First-principles data

## YAl₂N₃ (Cmc2₁), electron transport
HSE06 with spin–orbit coupling results
thermopower at 300 K for a doping level of 1e+18 cm⁻³: -437 μV/K
thermopower at 300 K for a doping level of 1e+19 cm⁻³: -244 μV/K
thermopower at 300 K for a doping level of 1e+20 cm⁻³: -87 μV/K
thermopower at 300 K for a doping level of 1e+21 cm⁻³: -24 μV/K

## BaWO4 (P21/c), at 300 K
r²SCAN results
phonon thermal conductivity: 1.2 W/(m·K)
isotopically pure lattice thermal conductivity: 1.2 W/(m·K)
phonon thermal conductivity for a grain size of 100 nm: 1.0 W/(m·K)
lattice component of thermal diffusivity: 0.54 mm²/s
isochoric heat capacity per unit volume: 2.14 MJ/(m³ K)
Cv-weighted anharmonic phonon linewidth as % of frequency: 2.8
expt.: BaWO4 (tetragonal, I41/a): thermal conductivity = 3 W/(m K)

## rock-salt lead polonide
r2SCAN with spin–orbit coupling results
remark: The undoped crystal's own electrons and holes change the coefficient by 10 μV/K or more up to 10¹⁹ per cm³ at 300 K, up to 10²⁰ at 600 K and up to 10²⁰ at 900 K, and the second set's often at heavier doping and lower temperature too. Those values hang on the overlap, and on giving electrons and holes the same relaxation time. r2SCAN can close a real gap. HSE06 gives these bands no gap
intrinsic Seebeck coefficient at 300 K: 63 μV/K
intrinsic Seebeck coefficient at 600 K: 51 μV/K
intrinsic Seebeck coefficient at 900 K: 35 μV/K

## orthorhombic lanthanum yttriate (Pnma)
r²SCAN results
pressure derivative of the highest mode frequency: 5.0 cm-1/GPa
mode Grüneisen parameter γ(ω_max): 1.16
min. Grüneisen γ (modes ≥ 50 cm-1): -1.0
B: 143 GPa

## HfF₄ (hafnium fluoride) (P2₁/c), temperature: 600 K
r²SCAN results
phonon thermal conductivity: 2.6 W/(m·K)
isotopically pure lattice thermal conductivity: 2.6 W/(m·K)
phonon thermal conductivity for a grain size of 100 nm: 2.3 W/(m·K)
lattice component of thermal diffusivity: 0.77 mm²/s
isochoric heat capacity per unit volume: 3.33 MJ/(m³ K)
Cv-weighted anharmonic phonon linewidth as % of frequency: 5.5

## BaSe₃ (barium triselenide) (P-42₁m)
r2SCAN+rVV10 and r2SCAN results
second-order elastic constant C11: 60.4 GPa
second-order elastic constant C12: 34.4 GPa
second-order elastic constant C13: 20.7 GPa
second-order elastic constant C33: 59.1 GPa
second-order elastic constant C44: 26.2 GPa
second-order elastic constant C66: 36.2 GPa

## EuAl₂S₄ (europium thioaluminate) (Cccm)
r²SCAN results
Eu phonon band center: 75 cm⁻¹
Al phonon band center: 333 cm⁻¹
S phonon band center: 249 cm⁻¹

## CuCd(AsO4)(OH) (Pnma)
r2SCAN and HSE06 results
ε_inf: 3.53
refractive index n: 1.88
birefringence Δn: 0.020
reflectance in the transparent region below the gap: 0.093
optical polarizability: 10.8 Å³ per formula unit
ωLO,max: 3243 cm⁻¹

## BaPr2CuO5 (P4/mbm), at 300 K
r²SCAN results
median mean free path (MFP) of heat-conducting phonons: 14 nm
v_median of heat-carrying phonons: 2.5 km/s
median relaxation time of heat-carrying phonons: 6.4 ps

## Cs₂Se₃ (Cmc2₁), temperature: 300 K
r2SCAN+rVV10 results
lattice contribution to the thermal conductivity along a within one grain of size 100 nm: 0.49 W/(m·K)
intragrain lattice thermal conductivity along b for a grain size of 100 nm: 0.51 W/(m·K)
κL along c in a single 100 nm grain: 0.37 W/(m·K)

## Ba₄CoRe₂O₁₂ (R-3m)
r2SCAN+U results
frequency of the highest phonon mode: 842 cm⁻¹
ωLO,max at Γ: 840 cm⁻¹
average phonon frequency ⟨ω⟩: 316 cm⁻¹
Debye temp. (from avg. phonon frequency): 606 K
width of the largest phonon bandgap: 53 cm⁻¹
zero-point vibrational energy: 58.8 meV per atom

## Gd₃Bi₂O₈ (Cm)
r²SCAN results
remark: has imaginary modes
min. phonon freq. (imag. as negative): -422 cm⁻¹

## BaGa₂B₂O₇ (Cmcm), temperature: 600 K
r²SCAN results
median mean free path (MFP) of heat-conducting phonons: 13 nm
v_median of heat-carrying phonons: 2.7 km/s
median relaxation time of heat-carrying phonons: 4.4 ps

## MoZn₇ (Fm-3m), p-type conduction
r2SCAN with spin–orbit coupling results
remark: The undoped crystal's own electrons and holes change the coefficient by 10 μV/K or more up to 10²¹ per cm³ at 300 K, up to 10²¹ at 600 K and up to 10²¹ at 900 K, and the second set's often at heavier doping and lower temperature too. Those values hang on the overlap, and on giving electrons and holes the same relaxation time. HSE06 gives these bands no gap
(S²σ/τ)_max at T = 300 K: 0.17 ×10¹⁰ W/(m K² s)
(S²σ/τ)_max at T = 600 K: 0.54 ×10¹⁰ W/(m K² s)
(S²σ/τ)_max at T = 900 K: 0.78 ×10¹⁰ W/(m K² s)

## Zn2Al3CrO8 (R-3m)
r2SCAN+U and HSE06 results
ε_inf: 3.45
ionic part of the relative permittivity: 5.35
refractive index n: 1.86
birefringence Δn: 0.055
reflectance in the transparent region below the gap: 0.090
optical polarizability: 14.5 Å³ per formula unit

## chalcopyrite cadmium tin diphosphide
r2SCAN+rVV10 and r2SCAN results
longitudinal e_max: 0.12 C/m²
maximum longitudinal piezoelectric coefficient d33*: 1.4 pC/N
largest shear piezoelectric strain coefficient: 2.9 pC/N
magnitude of the hydrostatic piezoelectric coefficient dh: 0.0 pC/N
longitudinal g_max: 11.6 mV m/N
max. thickness-mode k²: 0.1 %